{"formula": "hexagonal lanthanum oxide", "case": "Cr_La center, charge -2, spin 5/2, about C1 symmetry, nucleus: La with 8 O at 2.35 to 2.92 Å, 5.52 Å from the atom with the most spin", "xc": "HSE06", "remark": "hardly checked against measurements for such a metal; this charge is never the stable one; the ground state is unsure; the isotropic part lacks core polarization", "isotropic hyperfine constant a_iso of ¹³⁹La [MHz]": 2.26, "axial component T of the ¹³⁹La A-tensor (A∥ = a_iso + 2T) [MHz]": 0.26}